Relaxed structures from a DFT study of Ta at the Σ5 (001) twist grain boundary in fcc Cu

They can include metastable forms and reference structures, such as a clean host or a free molecule. Learned potentials proposed many of the starting structures, and made any amorphous part.

A periodic cell (Cu149Ta), relaxed in r2SCAN with the first 20 atoms held:
150
Lattice="5.6536 5.6536 0 -5.6536 5.6536 0 -2.8221 -0.5261 27.4167" pbc="T T T"
Cu 0.778 2.521 0.184
Cu -0.217 4.824 0.183
Cu -3.695 6.005 0.18
Cu 1.959 6.004 0.18
Cu -1.391 6.999 0.187
Cu 4.263 6.999 0.187
Cu 0.778 8.175 0.184
Cu -0.217 10.479 0.183
Cu -1.39 2.632 25.441
Cu -3.695 3.625 25.447
Cu -5.87 4.803 25.442
Cu -0.216 4.804 25.442
Cu -4.876 7.107 25.445
Cu 0.778 7.106 25.445
Cu -1.39 8.286 25.441
Cu -3.695 9.279 25.447
Cu -2.543 0.307 25.665
Cu -2.543 5.96 25.665
Cu -5.37 3.142 27.379
Cu 0.284 3.142 27.379
Cu -0.874 3.118 1.917
Cu -4.215 4.23 1.914
Cu 1.437 4.229 1.915
Cu -1.99 5.346 1.916
Cu 3.662 5.346 1.915
Cu -3.102 7.655 1.919
Cu 2.552 7.656 1.917
Cu -0.876 8.771 1.917
Cu 0.284 0.848 1.98
Cu 0.283 6.501 1.979
Cu -1.422 1.414 3.716
Cu 0.847 2.552 3.719
Cu -2.546 3.675 3.725
Cu 3.107 3.675 3.728
Cu -0.285 4.797 3.71
Cu -3.668 5.936 3.719
Cu 1.985 5.935 3.716
Cu -1.423 7.068 3.718
Cu 0.847 8.206 3.715
Cu -0.285 10.451 3.709
Cu 0.28 0.847 5.496
Cu -0.848 3.114 5.502
Cu -4.246 4.245 5.503
Cu 1.41 4.243 5.508
Cu -1.978 5.372 5.508
Cu 3.679 5.37 5.502
Cu 0.279 6.499 5.492
Cu -3.113 7.633 5.511
Cu 2.54 7.634 5.503
Cu -0.85 8.764 5.505
Cu -1.415 1.418 7.279
Cu 0.841 2.544 7.292
Cu -2.55 3.677 7.282
Cu -0.284 4.809 7.296
Cu -3.679 5.938 7.292
Cu 1.98 5.939 7.28
Cu -1.412 7.069 7.292
Cu 0.844 8.195 7.279
Cu -2.547 9.333 7.293
Cu -0.284 10.463 7.296
Cu -0.864 3.103 9.072
Cu -4.235 4.231 9.07
Cu 1.411 4.248 9.075
Cu -1.983 5.37 9.075
Cu 3.662 5.386 9.071
Cu -5.381 6.506 9.076
Cu 0.293 6.514 9.072
Cu -3.113 7.636 9.067
Cu 2.541 7.635 9.066
Cu -0.844 8.765 9.074
Cu -5.941 4.81 10.828
Cu -0.288 4.81 10.825
Cu -1.455 1.411 10.893
Cu 0.851 2.539 10.862
Cu -2.543 3.641 10.89
Cu -3.67 5.948 10.862
Cu 1.97 5.977 10.891
Cu -1.422 7.081 10.862
Cu 0.883 8.208 10.891
Cu -2.555 9.326 10.862
Cu -0.754 3.086 12.645
Cu -4.216 4.347 12.645
Cu 1.345 4.361 12.643
Cu -1.921 5.257 12.646
Cu -5.493 6.448 12.649
Cu 0.18 6.535 12.648
Cu -0.73 8.83 12.648
Cu 3.641 5.274 12.65
Cu -3.112 1.987 12.862
Ta -3.108 7.638 12.877
Cu -5.938 4.821 14.604
Cu -0.282 4.821 14.602
Cu -1.441 2.497 14.816
Cu -3.609 3.665 14.813
Cu 2.021 3.705 14.836
Cu -2.583 5.94 14.838
Cu 3.048 5.984 14.815
Cu -4.815 7.123 14.84
Cu 0.876 7.149 14.813
Cu -1.404 8.176 14.841
Cu -0.854 0.842 16.573
Cu -3.11 1.997 16.619
Cu 0.266 3.154 16.559
Cu -1.953 4.249 16.571
Cu -4.266 5.369 16.559
Cu 1.389 5.396 16.57
Cu -0.83 6.492 16.559
Cu -3.11 7.65 16.596
Cu 0.291 8.806 16.57
Cu -1.951 9.931 16.561
Cu 1.98 3.698 18.346
Cu -2.545 5.948 18.346
Cu -4.812 7.087 18.347
Cu -1.406 8.216 18.346
Cu -1.402 2.556 18.364
Cu -3.668 3.701 18.365
Cu -5.934 4.823 18.365
Cu -0.281 4.823 18.365
Cu 3.102 5.946 18.363
Cu 0.838 7.093 18.364
Cu -0.848 0.864 20.142
Cu -3.11 1.997 20.131
Cu 0.286 3.128 20.146
Cu -1.973 4.259 20.142
Cu -4.239 5.392 20.137
Cu 1.41 5.387 20.141
Cu -0.851 6.522 20.136
Cu -3.11 7.651 20.123
Cu -1.976 9.909 20.135
Cu -5.37 3.133 20.152
Cu -2.545 0.301 21.911
Cu -1.421 2.561 21.922
Cu -3.665 3.695 21.922
Cu -5.936 4.833 21.927
Cu -0.283 4.832 21.926
Cu -2.545 5.957 21.91
Cu -4.803 7.08 21.919
Cu 0.849 7.079 21.92
Cu -1.422 8.216 21.918
Cu -3.664 9.346 21.918
Cu -3.101 1.973 23.715
Cu -5.369 3.127 23.653
Cu 0.285 3.129 23.652
Cu -1.989 4.285 23.717
Cu -4.214 5.401 23.717
Cu 1.439 5.4 23.717
Cu -6.526 6.513 23.715
Cu -0.873 6.512 23.713
Cu -3.1 7.627 23.715
Cu -1.989 9.937 23.714

A periodic cell (Cu149Ta), relaxed in r2SCAN with the first 20 atoms held:
150
Lattice="5.6536 5.6536 0 -5.6536 5.6536 0 -2.8221 -0.5261 27.4167" pbc="T T T"
Cu 0.778 2.521 0.184
Cu -0.217 4.824 0.183
Cu -3.695 6.005 0.18
Cu 1.959 6.004 0.18
Cu -1.391 6.999 0.187
Cu 4.263 6.999 0.187
Cu 0.778 8.175 0.184
Cu -0.217 10.479 0.183
Cu -1.39 2.632 25.441
Cu -3.695 3.625 25.447
Cu -5.87 4.803 25.442
Cu -0.216 4.804 25.442
Cu -4.876 7.107 25.445
Cu 0.778 7.106 25.445
Cu -1.39 8.286 25.441
Cu -3.695 9.279 25.447
Cu -2.543 0.307 25.665
Cu -2.543 5.96 25.665
Cu -5.37 3.142 27.379
Cu 0.284 3.142 27.379
Cu -0.875 3.119 1.917
Cu -4.216 4.229 1.914
Cu 1.437 4.23 1.914
Cu -1.99 5.346 1.914
Cu 3.663 5.346 1.915
Cu -3.102 7.656 1.917
Cu 2.551 7.656 1.917
Cu -0.876 8.772 1.918
Cu 0.284 0.847 1.978
Cu 0.283 6.5 1.979
Cu -1.422 1.414 3.713
Cu 0.846 2.554 3.715
Cu -2.545 3.677 3.726
Cu 3.107 3.676 3.725
Cu -0.286 4.798 3.716
Cu -3.668 5.935 3.714
Cu 1.984 5.935 3.716
Cu -1.423 7.067 3.716
Cu 0.845 8.207 3.714
Cu -0.285 10.451 3.713
Cu 0.279 0.85 5.493
Cu -0.85 3.111 5.506
Cu -4.243 4.245 5.504
Cu 1.408 4.245 5.507
Cu -1.979 5.371 5.508
Cu 3.674 5.372 5.503
Cu 0.278 6.502 5.496
Cu -3.114 7.634 5.498
Cu 2.54 7.634 5.497
Cu -0.851 8.763 5.504
Cu -1.42 1.415 7.282
Cu 0.843 2.55 7.287
Cu -2.545 3.678 7.289
Cu -0.285 4.809 7.302
Cu -3.68 5.945 7.281
Cu 1.971 5.94 7.285
Cu -1.417 7.065 7.287
Cu 0.847 8.2 7.281
Cu -2.548 9.328 7.283
Cu -0.286 10.463 7.291
Cu -0.852 3.107 9.083
Cu 1.414 4.246 9.083
Cu -4.237 4.253 9.064
Cu -1.99 5.374 9.082
Cu 3.661 5.368 9.063
Cu -5.383 6.515 9.065
Cu 0.278 6.512 9.082
Cu -3.115 7.636 9.063
Cu 2.539 7.637 9.062
Cu -0.844 8.758 9.064
Cu -5.943 4.811 10.813
Cu -0.289 4.812 10.835
Cu -1.445 1.411 10.861
Cu 0.87 2.531 10.873
Cu -2.569 3.654 10.871
Cu -3.689 5.967 10.862
Cu 1.992 5.968 10.872
Cu -1.445 7.09 10.873
Cu 0.868 8.21 10.859
Cu -2.541 9.308 10.859
Cu -0.816 3.106 12.595
Cu -4.274 4.311 12.619
Cu 1.416 4.285 12.591
Cu -1.996 5.337 12.597
Cu 3.693 5.311 12.622
Cu -5.444 6.48 12.621
Cu 0.239 6.52 12.597
Cu -0.788 8.798 12.618
Cu -3.115 1.987 12.832
Cu -3.114 7.64 12.831
Cu -5.939 4.82 14.573
Ta -0.282 4.818 14.556
Cu -1.478 2.443 14.789
Cu 2.1 3.632 14.784
Cu -3.577 3.72 14.787
Cu 3.013 5.925 14.79
Cu -2.66 6.013 14.791
Cu -4.835 7.183 14.784
Cu 0.909 7.197 14.79
Cu -1.384 8.113 14.788
Cu -0.854 0.827 16.542
Cu -4.279 5.394 16.542
Cu 0.29 8.819 16.542
Cu -1.94 9.904 16.542
Cu -3.11 1.996 16.607
Cu 0.273 3.129 16.568
Cu -1.973 4.266 16.573
Cu 1.407 5.378 16.571
Cu -0.838 6.514 16.572
Cu -3.111 7.65 16.605
Cu -2.532 0.29 18.357
Cu -1.41 2.555 18.356
Cu -3.688 3.701 18.36
Cu 1.983 3.692 18.355
Cu -5.935 4.823 18.363
Cu -0.282 4.821 18.363
Cu -2.55 5.953 18.354
Cu -4.816 7.073 18.359
Cu 0.846 7.091 18.357
Cu -1.403 8.228 18.36
Cu -0.844 0.868 20.145
Cu -3.11 1.996 20.128
Cu 0.282 3.125 20.144
Cu -1.98 4.258 20.133
Cu -4.239 5.383 20.145
Cu 1.416 5.387 20.132
Cu -0.848 6.523 20.133
Cu -3.111 7.65 20.129
Cu -1.978 9.915 20.145
Cu -5.375 3.127 20.155
Cu -2.546 0.306 21.914
Cu -1.422 2.563 21.92
Cu -3.665 3.689 21.924
Cu -5.936 4.832 21.922
Cu -0.282 4.832 21.917
Cu -2.544 5.956 21.909
Cu -4.801 7.079 21.925
Cu 0.85 7.077 21.918
Cu -1.425 8.213 21.924
Cu -3.666 9.345 21.92
Cu -3.1 1.972 23.721
Cu -5.37 3.127 23.652
Cu 0.284 3.129 23.651
Cu -1.988 4.285 23.713
Cu -4.214 5.398 23.717
Cu 1.438 5.399 23.713
Cu -6.526 6.512 23.714
Cu -0.871 6.511 23.712
Cu -3.1 7.625 23.721
Cu -1.989 9.938 23.713

A periodic cell (Cu149Ta), relaxed in r2SCAN with the first 20 atoms held:
150
Lattice="5.6536 5.6536 0 -5.6536 5.6536 0 -2.8221 -0.5261 27.4167" pbc="T T T"
Cu 0.778 2.521 0.184
Cu -0.217 4.824 0.183
Cu -3.695 6.005 0.18
Cu 1.959 6.004 0.18
Cu -1.391 6.999 0.187
Cu 4.263 6.999 0.187
Cu 0.778 8.175 0.184
Cu -0.217 10.479 0.183
Cu -1.39 2.632 25.441
Cu -3.695 3.625 25.447
Cu -5.87 4.803 25.442
Cu -0.216 4.804 25.442
Cu -4.876 7.107 25.445
Cu 0.778 7.106 25.445
Cu -1.39 8.286 25.441
Cu -3.695 9.279 25.447
Cu -2.543 0.307 25.665
Cu -2.543 5.96 25.665
Cu -5.37 3.142 27.379
Cu 0.284 3.142 27.379
Cu -0.878 3.113 1.914
Cu -4.22 4.223 1.913
Cu 1.434 4.223 1.913
Cu -1.993 5.34 1.915
Cu 3.66 5.34 1.912
Cu -3.106 7.65 1.915
Cu 2.548 7.65 1.916
Cu -0.878 8.766 1.913
Cu 0.28 0.841 1.977
Cu 0.279 6.494 1.978
Cu -1.43 1.403 3.711
Cu 0.838 2.541 3.712
Cu -2.553 3.662 3.724
Cu 3.102 3.663 3.72
Cu -0.292 4.785 3.711
Cu -3.676 5.922 3.712
Cu 1.978 5.923 3.712
Cu -1.429 7.056 3.712
Cu 0.84 8.195 3.713
Cu -0.293 10.44 3.71
Cu 0.268 0.83 5.489
Cu -0.86 3.092 5.503
Cu -4.254 4.226 5.5
Cu 1.4 4.226 5.497
Cu -1.989 5.352 5.5
Cu 3.664 5.353 5.499
Cu 0.268 6.484 5.488
Cu -3.125 7.616 5.495
Cu 2.53 7.615 5.499
Cu -0.859 8.747 5.501
Cu -1.43 1.388 7.279
Cu 0.831 2.523 7.278
Cu -2.559 3.652 7.283
Cu -0.297 4.786 7.289
Cu -3.694 5.916 7.275
Cu 1.956 5.915 7.279
Cu -1.429 7.045 7.275
Cu 0.831 8.177 7.282
Cu -2.561 9.308 7.278
Cu -0.299 10.438 7.291
Cu -0.867 3.073 9.069
Cu -4.254 4.214 9.067
Cu 1.397 4.213 9.068
Cu -2.007 5.346 9.061
Cu 3.642 5.346 9.064
Cu -5.39 6.483 9.065
Cu 0.26 6.486 9.068
Cu -3.129 7.605 9.052
Cu 2.525 7.601 9.058
Cu -0.871 8.729 9.069
Cu -5.97 4.781 10.802
Cu -0.31 4.781 10.802
Cu -1.46 1.383 10.868
Cu 0.853 2.499 10.863
Cu -2.576 3.613 10.854
Cu -3.687 5.93 10.859
Cu 1.956 5.928 10.869
Cu -1.465 7.043 10.868
Cu 0.849 8.155 10.861
Cu -2.582 9.277 10.858
Cu -0.798 3.095 12.589
Cu -4.3 4.267 12.575
Cu 1.35 4.263 12.597
Cu -1.996 5.243 12.595
Cu 3.645 5.258 12.618
Cu -5.458 6.445 12.602
Cu 0.175 6.452 12.615
Cu -0.809 8.757 12.582
Cu -3.123 1.946 12.8
Cu -3.107 7.624 12.812
Cu -5.944 4.824 14.516
Cu -0.245 4.807 14.55
Cu -3.555 3.668 14.71
Cu -2.513 6.038 14.73
Cu -4.769 7.248 14.708
Cu -1.415 2.524 14.772
Cu 2.118 3.74 14.756
Cu 3.067 6.033 14.776
Cu 0.874 7.155 14.756
Cu -1.401 8.191 14.775
Cu -0.877 0.935 16.538
Cu 0.337 3.168 16.522
Cu -1.898 4.258 16.515
Ta -4.256 5.414 16.488
Cu 1.416 5.405 16.519
Cu -0.824 6.483 16.525
Cu 0.256 8.765 16.528
Cu -1.906 9.993 16.526
Cu -3.138 2.045 16.582
Cu -3.049 7.725 16.576
Cu -2.542 0.332 18.343
Cu 2.008 3.736 18.34
Cu -0.255 4.832 18.349
Cu 0.843 7.089 18.346
Cu -1.397 2.596 18.35
Cu -3.663 3.691 18.368
Cu -5.952 4.841 18.382
Cu -2.502 5.977 18.358
Cu -4.804 7.148 18.368
Cu -1.39 8.239 18.353
Cu -0.844 0.894 20.14
Cu -3.102 2 20.144
Cu -1.964 4.272 20.138
Cu -4.23 5.409 20.126
Cu 1.424 5.405 20.138
Cu -3.095 7.675 20.132
Cu -5.365 3.138 20.152
Cu 0.295 3.162 20.163
Cu -0.827 6.538 20.151
Cu -1.982 9.929 20.153
Cu -2.536 0.308 21.919
Cu -1.416 2.575 21.923
Cu -3.662 3.707 21.918
Cu -5.928 4.847 21.918
Cu -0.277 4.851 21.933
Cu -2.54 5.965 21.908
Cu -4.794 7.091 21.917
Cu 0.862 7.091 21.93
Cu -1.416 8.227 21.924
Cu -3.665 9.358 21.932
Cu -3.094 1.98 23.72
Cu -5.366 3.137 23.651
Cu 0.284 3.133 23.657
Cu -1.987 4.291 23.715
Cu -4.212 5.406 23.716
Cu 1.444 5.406 23.718
Cu -6.521 6.518 23.712
Cu -0.871 6.521 23.718
Cu -3.098 7.631 23.714
Cu -1.984 9.943 23.72

A periodic cell (Cu149Ta), relaxed in r2SCAN with the first 20 atoms held:
150
Lattice="5.6536 5.6536 0 -5.6536 5.6536 0 -2.8221 -0.5261 27.4167" pbc="T T T"
Cu 0.778 2.521 0.184
Cu -0.217 4.824 0.183
Cu -3.695 6.005 0.18
Cu 1.959 6.004 0.18
Cu -1.391 6.999 0.187
Cu 4.263 6.999 0.187
Cu 0.778 8.175 0.184
Cu -0.217 10.479 0.183
Cu -1.39 2.632 25.441
Cu -3.695 3.625 25.447
Cu -5.87 4.803 25.442
Cu -0.216 4.804 25.442
Cu -4.876 7.107 25.445
Cu 0.778 7.106 25.445
Cu -1.39 8.286 25.441
Cu -3.695 9.279 25.447
Cu -2.543 0.307 25.665
Cu -2.543 5.96 25.665
Cu -5.37 3.142 27.379
Cu 0.284 3.142 27.379
Cu -0.868 3.114 1.916
Cu -4.21 4.225 1.911
Cu 1.444 4.224 1.912
Cu -1.983 5.34 1.913
Cu 3.671 5.34 1.913
Cu -3.094 7.651 1.917
Cu 2.559 7.651 1.915
Cu -0.868 8.768 1.918
Cu 0.291 0.843 1.978
Cu 0.29 6.496 1.978
Cu -1.409 1.405 3.711
Cu 0.862 2.544 3.714
Cu -2.533 3.666 3.721
Cu 3.12 3.667 3.725
Cu -0.271 4.788 3.711
Cu -3.655 5.926 3.712
Cu 1.998 5.926 3.711
Cu -1.409 7.059 3.713
Cu 0.86 8.198 3.712
Cu -0.271 10.443 3.712
Cu 0.301 0.835 5.49
Cu -0.829 3.097 5.498
Cu -4.224 4.232 5.502
Cu 1.43 4.232 5.504
Cu -1.959 5.357 5.498
Cu 3.696 5.358 5.5
Cu 0.3 6.488 5.488
Cu -3.093 7.62 5.5
Cu 2.56 7.62 5.496
Cu -0.829 8.751 5.5
Cu -1.388 1.396 7.276
Cu 0.872 2.53 7.282
Cu -2.52 3.66 7.277
Cu -0.259 4.792 7.29
Cu -3.653 5.924 7.282
Cu 2.001 5.923 7.279
Cu -1.388 7.047 7.279
Cu 0.87 8.182 7.278
Cu -2.518 9.313 7.28
Cu -0.257 10.445 7.291
Cu -0.819 3.084 9.063
Cu -4.203 4.221 9.069
Cu 1.452 4.224 9.07
Cu -1.96 5.352 9.068
Cu 3.697 5.356 9.064
Cu -5.341 6.491 9.07
Cu 0.313 6.489 9.069
Cu -3.076 7.616 9.059
Cu 2.574 7.616 9.053
Cu -0.82 8.733 9.065
Cu -5.909 4.777 10.802
Cu -0.255 4.782 10.804
Cu -1.403 1.406 10.862
Cu 0.914 2.517 10.857
Cu -2.515 3.629 10.868
Cu -3.627 5.941 10.865
Cu 2.027 5.945 10.863
Cu -1.402 7.048 10.871
Cu 0.903 8.165 10.858
Cu -2.51 9.286 10.866
Cu -0.714 3.097 12.6
Cu -4.231 4.283 12.582
Cu 1.434 4.295 12.587
Cu -1.926 5.266 12.621
Cu 3.733 5.289 12.601
Cu -5.392 6.446 12.578
Cu 0.265 6.446 12.599
Cu -0.733 8.742 12.615
Cu -3.094 1.991 12.814
Cu -3.069 7.63 12.801
Cu -5.949 4.811 14.517
Cu -0.271 4.859 14.552
Cu -1.506 2.6 14.738
Cu 2.946 5.991 14.709
Cu -4.792 7.21 14.704
Cu -3.657 3.711 14.777
Cu 2.013 3.694 14.771
Cu -2.62 5.985 14.759
Cu 0.797 7.223 14.755
Cu -1.498 8.173 14.777
Ta -0.874 0.853 16.488
Cu 0.28 3.21 16.517
Cu -1.945 4.286 16.526
Cu -4.225 5.365 16.531
Cu 1.368 5.446 16.523
Cu -0.868 6.527 16.52
Cu 0.197 8.855 16.525
Cu -2.052 9.887 16.535
Cu -3.19 2.059 16.577
Cu -3.163 7.627 16.583
Cu -2.55 5.954 18.346
Cu 0.8 7.119 18.341
Cu -1.449 8.222 18.343
Cu -1.436 2.609 18.36
Cu -3.699 3.716 18.354
Cu 1.943 3.712 18.35
Cu -5.955 4.806 18.378
Cu -0.294 4.853 18.35
Cu 3.048 5.961 18.368
Cu -4.81 7.104 18.372
Cu -0.871 0.88 20.127
Cu -3.136 2.015 20.132
Cu -4.253 5.396 20.141
Cu -0.867 6.536 20.139
Cu -3.117 7.664 20.145
Cu -2.004 9.918 20.138
Cu -5.39 3.125 20.162
Cu 0.268 3.146 20.151
Cu -1.994 4.283 20.152
Cu 1.379 5.402 20.153
Cu -2.558 0.313 21.908
Cu -1.432 2.57 21.919
Cu -3.679 3.701 21.924
Cu -5.953 4.841 21.918
Cu -0.303 4.84 21.933
Cu -2.559 5.971 21.92
Cu -4.819 7.084 21.917
Cu 0.837 7.08 21.932
Cu -1.429 8.227 21.932
Cu -3.679 9.356 21.923
Cu -3.106 1.977 23.715
Cu -5.373 3.135 23.657
Cu 0.278 3.131 23.651
Cu -1.999 4.288 23.72
Cu -4.223 5.404 23.715
Cu 1.434 5.401 23.721
Cu -6.533 6.516 23.714
Cu -0.88 6.516 23.715
Cu -3.108 7.634 23.719
Cu -1.995 9.945 23.715

A periodic cell (Cu149Ta), relaxed in r2SCAN with the first 20 atoms held:
150
Lattice="5.6536 5.6536 0 -5.6536 5.6536 0 -2.8221 -0.5261 27.4167" pbc="T T T"
Cu 0.778 2.521 0.184
Cu -0.217 4.824 0.183
Cu -3.695 6.005 0.18
Cu 1.959 6.004 0.18
Cu -1.391 6.999 0.187
Cu 4.263 6.999 0.187
Cu 0.778 8.175 0.184
Cu -0.217 10.479 0.183
Cu -1.39 2.632 25.441
Cu -3.695 3.625 25.447
Cu -5.87 4.803 25.442
Cu -0.216 4.804 25.442
Cu -4.876 7.107 25.445
Cu 0.778 7.106 25.445
Cu -1.39 8.286 25.441
Cu -3.695 9.279 25.447
Cu -2.543 0.307 25.665
Cu -2.543 5.96 25.665
Cu -5.37 3.142 27.379
Cu 0.284 3.142 27.379
Cu -0.882 3.122 1.915
Cu -4.224 4.234 1.916
Cu 1.431 4.235 1.913
Cu -1.997 5.349 1.914
Cu 3.658 5.349 1.913
Cu -3.108 7.66 1.915
Cu 2.545 7.661 1.915
Cu -0.882 8.775 1.915
Cu 0.276 0.851 1.978
Cu 0.276 6.504 1.978
Cu -1.437 1.422 3.713
Cu 0.832 2.561 3.711
Cu -2.56 3.683 3.723
Cu 3.094 3.684 3.721
Cu -0.299 4.805 3.712
Cu -3.682 5.943 3.714
Cu 1.973 5.944 3.713
Cu -1.436 7.073 3.712
Cu 0.832 8.214 3.713
Cu -0.299 10.459 3.711
Cu 0.258 0.86 5.488
Cu -0.871 3.121 5.502
Cu -4.263 4.256 5.5
Cu 1.389 4.255 5.499
Cu -1.998 5.38 5.503
Cu 3.655 5.382 5.503
Cu 0.259 6.513 5.488
Cu -3.133 7.646 5.496
Cu 2.52 7.646 5.501
Cu -0.871 8.775 5.498
Cu -1.444 1.427 7.282
Cu 0.817 2.561 7.276
Cu -2.573 3.69 7.286
Cu 3.081 3.693 7.282
Cu -0.311 4.824 7.292
Cu -3.706 5.955 7.275
Cu 1.946 5.955 7.278
Cu -1.441 7.082 7.277
Cu 0.815 8.218 7.28
Cu -0.311 10.477 7.29
Cu -0.885 3.123 9.069
Cu -4.267 4.264 9.067
Cu 1.383 4.261 9.066
Cu -2.023 5.395 9.069
Cu 3.628 5.392 9.071
Cu -5.406 6.531 9.065
Cu 0.247 6.535 9.066
Cu -3.146 7.652 9.053
Cu 2.502 7.651 9.06
Cu -0.887 8.778 9.068
Cu -5.975 4.832 10.801
Cu -0.321 4.84 10.803
Cu -1.487 1.446 10.859
Cu 0.83 2.558 10.861
Cu -2.6 3.675 10.862
Cu -3.711 5.987 10.868
Cu 1.936 5.984 10.87
Cu -1.477 7.105 10.861
Cu 0.827 8.222 10.869
Cu -2.602 9.325 10.864
Cu -0.834 3.17 12.577
Cu -4.306 4.347 12.614
Cu 1.341 4.328 12.601
Cu -2.001 5.33 12.588
Cu 3.644 5.321 12.592
Cu -5.51 6.517 12.596
Cu 0.159 6.532 12.618
Cu -0.839 8.827 12.598
Cu -3.156 1.995 12.803
Cu -3.133 7.634 12.813
Cu -5.954 4.781 14.55
Cu -0.274 4.832 14.52
Cu -1.438 2.442 14.713
Cu 2.141 3.655 14.709
Cu -4.722 7.05 14.732
Cu -3.602 3.668 14.758
Cu -2.565 5.941 14.778
Cu 3.072 5.955 14.771
Cu 0.927 7.129 14.774
Cu -1.368 8.08 14.76
Cu -0.849 0.786 16.515
Ta 0.305 3.144 16.49
Cu -1.998 4.285 16.536
Cu -4.279 5.365 16.524
Cu 1.482 5.416 16.537
Cu -0.765 6.447 16.528
Cu 0.3 8.777 16.52
Cu -1.938 9.858 16.526
Cu -3.062 2.023 16.583
Cu -3.034 7.59 16.576
Cu -2.512 0.286 18.349
Cu -3.674 3.695 18.349
Cu -5.927 4.797 18.35
Cu 0.88 7.084 18.344
Cu -1.368 8.187 18.34
Cu -1.412 2.551 18.375
Cu 2.037 3.69 18.37
Cu -0.264 4.843 18.383
Cu -2.525 5.934 18.353
Cu -4.786 7.043 18.358
Cu -0.835 0.853 20.139
Cu -3.108 1.988 20.146
Cu -5.354 3.118 20.149
Cu 0.303 3.117 20.138
Cu -1.967 4.254 20.144
Cu 1.44 5.385 20.141
Cu -3.089 7.636 20.131
Cu -4.225 5.366 20.151
Cu -0.831 6.528 20.155
Cu -1.944 9.902 20.152
Cu -2.532 0.295 21.913
Cu -1.409 2.557 21.918
Cu -3.653 3.68 21.932
Cu -5.917 4.828 21.933
Cu -0.267 4.824 21.918
Cu -2.534 5.95 21.914
Cu -4.794 7.073 21.919
Cu 0.855 7.07 21.932
Cu -1.413 8.216 21.933
Cu -3.655 9.338 21.918
Cu -3.093 1.966 23.721
Cu -5.363 3.125 23.654
Cu 0.29 3.126 23.652
Cu -1.981 4.28 23.713
Cu -4.204 5.397 23.722
Cu 1.445 5.394 23.715
Cu -6.52 6.511 23.713
Cu -0.87 6.506 23.718
Cu -3.096 7.624 23.717
Cu -1.984 9.94 23.72
